We ran r²SCAN on MgBeS$_2$ (I$\bar{4}$2d, No. 122) and found that its mean Bader charge (Mg) is 1.67 e, its mean Bader charge (Be) is 1.68 e and its mean Bader charge (S) is -1.68 e.

When CoMnFe(PO$_4$)$_3$ (Pm, No. 6) is calculated with r2SCAN+U, the mean Bader charge (Co) is 1.84 e, the mean Bader charge (Mn) is 1.94 e, the mean Bader charge (Fe) is 2.03 e, the mean Bader charge (P) is 3.88 e and the mean Bader charge (O) is -1.45 e.

When YbNiCu$_4$ (F$\bar{4}$3m, No. 216) is calculated with r²SCAN, the mean Bader charge (Yb) is 1.38 e, the mean Bader charge (Ni) is -0.31 e and the mean Bader charge (Cu) is -0.27 e.

When MoCuAl$_2$ (Cmmm, No. 65) is calculated with r²SCAN, the mean Bader charge (Mo) is -1.53 e, the mean Bader charge (Cu) is -0.69 e and the mean Bader charge (Al) is 1.11 e.

When MgAuZn$_4$ (Cmcm, No. 63) is calculated with r²SCAN, the mean Bader charge (Mg) is 1.57 e, the mean Bader charge (Au) is -1.23 e and the mean Bader charge (Zn) is -0.09 e.

We ran r2SCAN+rVV10 on Ca$_2$BN (C2/m, No. 12) and found that its mean Bader charge (Ca) is 1.26 e, its mean Bader charge (B) is 0.04 e and its mean Bader charge (N) is -2.23 e.

We ran r²SCAN on Ba$_3$Pd$_2$Ga$_2$ (Immm, No. 71) and found that its mean Bader charge (Ba) is 1.14 e, its mean Bader charge (Pd) is -1.26 e and its mean Bader charge (Ga) is -0.44 e.

We ran r²SCAN on calcium gallium sulfide (CaGa$_2$S$_4$) (Cccm, No. 66) and found that its mean Bader charge (Ca) is 1.59 e, its mean Bader charge (Ga) is 1.32 e and its mean Bader charge (S) is -1.06 e.

When VCl3·6H2O (P21/c) is calculated with r2SCAN+U+rVV10, the mean Bader charge (V) is 1.98 e, the mean Bader charge (O) is -1.25 e, the mean Bader charge (H) is 0.64 e and the mean Bader charge (Cl) is -0.71 e.

We ran r²SCAN on K$_3$SrAc$_2$O$_6$ (C2/m, No. 12) and found that its mean Bader charge (K) is 0.81 e, its mean Bader charge (Sr) is 1.56 e, its mean Bader charge (Ac) is 2.17 e and its mean Bader charge (O) is -1.39 e.

We ran r2SCAN+rVV10 on C$_5$H$_{11}$N$_3$S (P2$_1$/c, No. 14) and found that its mean Bader charge (C) is 0.44 e, its mean Bader charge (H) is 0.15 e, its mean Bader charge (N) is -1.23 e and its mean Bader charge (S) is -0.13 e.

We ran r²SCAN on Zr$_6$RuZn$_5$ (Cmmm, No. 65) and found that its mean Bader charge (Zr) is 1.23 e, its mean Bader charge (Ru) is -2.00 e and its mean Bader charge (Zn) is -1.07 e.

We ran r²SCAN on Hf$_4$Mn$_3$Co (P2/m, No. 10) and found that its mean Bader charge (Hf) is 0.94 e, its mean Bader charge (Mn) is -0.80 e and its mean Bader charge (Co) is -1.36 e.

We ran r2SCAN+rVV10 on CaPbHgCl$_6$ (P$\bar{3}$1c, No. 163) and found that its mean Bader charge (Ca) is 1.60 e, its mean Bader charge (Pb) is 1.38 e, its mean Bader charge (Hg) is 0.97 e and its mean Bader charge (Cl) is -0.66 e.

We ran r²SCAN on MgCo$_3$B$_2$ (P6$_4$22, No. 181) and found that its mean Bader charge (Mg) is 1.62 e, its mean Bader charge (Co) is -0.24 e and its mean Bader charge (B) is -0.46 e.

When IrZn$_2$Al (I4/mmm, No. 139) is calculated with r²SCAN, the mean Bader charge (Ir) is -2.18 e, the mean Bader charge (Zn) is 0.13 e and the mean Bader charge (Al) is 1.92 e.

We ran r²SCAN on ScVAs (Pnma, No. 62) and found that its mean Bader charge (Sc) is 1.45 e, its mean Bader charge (V) is 0.40 e and its mean Bader charge (As) is -1.86 e.

When Y4Mg3Pt (P4/mmm) is calculated with r²SCAN, the mean Bader charge (Y) is 1.19 e, the mean Bader charge (Mg) is -0.77 e and the mean Bader charge (Pt) is -2.46 e.

When VCu2Zn3 (P4/mmm) is calculated with r²SCAN, the mean Bader charge (V) is 0.63 e, the mean Bader charge (Cu) is -0.16 e and the mean Bader charge (Zn) is -0.10 e.

When UFe3B2 (No. 191) is calculated with r²SCAN, the mean Bader charge (U) is 1.22 e, the mean Bader charge (Fe) is 0.04 e and the mean Bader charge (B) is -0.67 e.

We ran r²SCAN on LaFe6Ga6 (Immm) and found that its mean Bader charge (La) is 1.33 e, its mean Bader charge (Fe) is -0.05 e and its mean Bader charge (Ga) is -0.17 e.

We ran r²SCAN on Sr2Ag2Al (C2/m) and found that its mean Bader charge (Sr) is 1.30 e, its mean Bader charge (Ag) is -1.46 e and its mean Bader charge (Al) is 0.32 e.

When YAu$_2$Zn (Fm$\bar{3}$m, No. 225) is calculated with r²SCAN, the mean Bader charge (Y) is 1.81 e, the mean Bader charge (Au) is -1.05 e and the mean Bader charge (Zn) is 0.30 e.

We ran r2SCAN+U on Tl3CuZn2F9 (C2/m) and found that its mean Bader charge (Tl) is 0.89 e, its mean Bader charge (Cu) is 1.44 e, its mean Bader charge (Zn) is 1.52 e and its mean Bader charge (F) is -0.79 e.

We ran r2SCAN+rVV10 on PdSnTe$_3$ (C2/m, No. 12) and found that its mean Bader charge (Pd) is -0.13 e, its mean Bader charge (Sn) is 0.75 e and its mean Bader charge (Te) is -0.21 e.

We ran r²SCAN on Rh$_4$IrZn$_5$ (P4/mmm, No. 123) and found that its mean Bader charge (Rh) is -0.46 e, its mean Bader charge (Ir) is -0.65 e and its mean Bader charge (Zn) is 0.50 e.

We ran r2SCAN+rVV10 on Y$_2$OTe$_2$ (Ibam, No. 72) and found that its mean Bader charge (Y) is 2.00 e, its mean Bader charge (O) is -1.46 e and its mean Bader charge (Te) is -1.27 e.

When Mg$_{14}$SiBi (Amm2, No. 38) is calculated with r²SCAN, the mean Bader charge (Si) is -2.23 e and the mean Bader charge (Bi) is -2.12 e.

We ran r²SCAN on Y$_7$RhS$_5$ (Cmcm, No. 63) and found that its mean Bader charge (Y) is 1.62 e, its mean Bader charge (Rh) is -2.88 e and its mean Bader charge (S) is -1.69 e.

We ran r2SCAN+rVV10 on In$_2$(N$_2$H$_6$)F$_8$·2H$_2$O (P$\bar{1}$, No. 2) and found that its mean Bader charge (N) is -0.82 e, its mean Bader charge (H) is 0.60 e, its mean Bader charge (In) is 2.19 e, its mean Bader charge (O) is -1.28 e and its mean Bader charge (F) is -0.78 e.

We ran r2SCAN+rVV10 on C$_{14}$H$_{14}$ClNO$_2$S (P$\bar{1}$, No. 2) and found that its mean Bader charge (C) is 0.00 e, its mean Bader charge (H) is 0.09 e, its mean Bader charge (O) is -1.39 e, its mean Bader charge (N) is -1.41 e, its mean Bader charge (S) is 3.14 e and its mean Bader charge (Cl) is -0.23 e.

We ran r²SCAN on BaGdB$_{12}$ (P4/mmm, No. 123) and found that its mean Bader charge (Ba) is 1.38 e, its mean Bader charge (Gd) is 1.87 e and its mean Bader charge (B) is -0.27 e.